Computed values

r2SCAN gives a Ga atom (neighbours O at 1.89, 1.90, 2.02 and 2.02 Å; H at 1.68 Å; nearest metal Zn at 2.72 Å; 1.68 Å from the defect) at interstitial H (charge -1; as H on metal; nearest metals Ga at 1.7 Å, Zn at 2.0 Å, Zn at 2.4 Å, Zn at 2.8 Å and Zn at 3.2 Å) in amorphous InGaZnO_x (In/Ga/Zn molar ratio 2/1/3) (remark: not checked against measurements; a learned potential made the glass; usually not the lowest form at this charge; without the cell's charged background, about 0.2 eV higher per unit of positive charge; with the core hole its sign may differ) an initial-state gallium 1s core-electron binding energy minus its mean value in the film without defects of -0.23 eV and an initial-state ΔBE(Ga 1s) vs. the same atom without the defect of -0.14 eV.
r2SCAN gives a Ga atom (bonded to 4 O; 3.55 Å from the defect) at an O vacancy (charge 0; the missing O was bonded to 2 In, 1 Ga and 1 Zn; nearest metals Zn at 1.8 Å, In at 1.9 Å, In at 2.7 Å, Ga at 3.3 Å and Ga at 3.5 Å) in amorphous InGaZnO4 (cooled at 270 K/ps) (remark: not checked against measurements; a learned potential made the glass; includes a lasting rearrangement of the glass; with the core hole its sign may differ) an initial-state gallium 1s core-electron binding energy minus its mean value in the film without defects of -0.08 eV and an initial-state ΔBE(Ga 1s) vs. the same atom without the defect of -0.17 eV.
r2SCAN gives a Ga atom (bonded to 4 O; 3.73 Å from the defect) at interstitial H (charge +1; as a hydroxyl; nearest metals Ga at 2.4 Å, Ga at 2.5 Å, Ga at 2.6 Å, Ga at 2.7 Å and Ga at 3.2 Å) in Ga₂O₃ in the amorphous phase (remark: not checked against measurements; a learned potential made the glass; without the cell's charged background, about 0.2 eV higher per unit of positive charge; with the core hole its sign may differ) an initial-state gallium 1s core-electron binding energy minus its mean value in the film without defects of -0.31 eV and an initial-state ΔBE(Ga 1s) vs. the same atom without the defect of 0.02 eV.
r2SCAN gives a Ga atom (bonded to 5 O; 3.94 Å from the defect) at interstitial H (charge -1; as H on metal; nearest metals In at 1.9 Å, In at 2.0 Å, Zn at 2.8 Å, In at 2.9 Å and Ga at 3.2 Å) in amorphous InGaZnO_x (In/Ga/Zn molar ratio 1/4/1) (remark: not checked against measurements; a learned potential made the glass; usually not the lowest form at this charge; without the cell's charged background, about 0.2 eV higher per unit of positive charge; with the core hole its sign may differ) an initial-state gallium 1s core-electron binding energy minus its mean value in the film without defects of 0.11 eV and an initial-state ΔBE(Ga 1s) vs. the same atom without the defect of -0.15 eV.
r2SCAN predicts that a Ga atom (bonded to 5 O; 3.80 Å from the defect) at interstitial H (charge -1; as H on metal; nearest metals In at 1.8 Å, Ga at 2.1 Å, In at 2.3 Å, Ga at 3.3 Å and In at 3.4 Å) in amorphous oxide of In and Ga in the atomic ratio 1:1 (remark: not checked against measurements; a learned potential made the glass; usually not the lowest form at this charge; without the cell's charged background, about 0.2 eV higher per unit of positive charge; with the core hole its sign may differ) has an initial-state gallium 1s core-electron binding energy minus its mean value in the film without defects of -0.23 eV and an initial-state ΔBE(Ga 1s) vs. the same atom without the defect of -0.04 eV.
r2SCAN gives a Ga atom (bonded to 4 O; 3.86 Å from the defect) at an O vacancy (charge 0; the missing O was bonded to 1 In, 1 Ga and 1 Zn; nearest metals Zn at 1.5 Å, Ga at 1.7 Å, In at 2.1 Å, Ga at 2.9 Å and Zn at 3.5 Å) in amorphous In-Ga-Zn oxide (In:Ga:Zn = 2:1:1) (remark: not checked against measurements; a learned potential made the glass; with the core hole its sign may differ) an initial-state gallium 1s core-electron binding energy minus its mean value in the film without defects of 0.11 eV and an initial-state ΔBE(Ga 1s) vs. the same atom without the defect of -0.11 eV.
r2SCAN predicts that a Ga atom (bonded to 5 O; 3.89 Å from the defect) at an O vacancy (charge +2; the missing O was bonded to 2 In and 1 Ga; nearest metals In at 2.4 Å, Ga at 2.6 Å, Ga at 2.8 Å, In at 3.0 Å and Ga at 3.2 Å) in amorphous InGaZnO_x (In/Ga/Zn molar ratio 1/2/1) (remark: not checked against measurements; a learned potential made the glass; without the cell's charged background, about 0.2 eV higher per unit of positive charge; with the core hole its sign may differ) has an initial-state gallium 1s core-electron binding energy minus its mean value in the film without defects of -0.13 eV and an initial-state ΔBE(Ga 1s) vs. the same atom without the defect of 0.14 eV.
r2SCAN gives a Ga atom (bonded to 5 O; 3.84 Å from the defect) at an O vacancy holding one H (charge +1; as H on metal; the missing O was bonded to 2 In, 1 Ga and 1 Zn; nearest metals In at 2.1 Å, In at 2.2 Å, Ga at 2.2 Å, Zn at 2.6 Å and Zn at 3.6 Å) in amorphous InGaZnO_x (In/Ga/Zn molar ratio 1/3/2) (remark: not checked against measurements; a learned potential made the glass; without the cell's charged background, about 0.2 eV higher per unit of positive charge; with the core hole its sign may differ) an initial-state gallium 1s core-electron binding energy minus its mean value in the film without defects of 0.47 eV and an initial-state ΔBE(Ga 1s) vs. the same atom without the defect of 0.09 eV.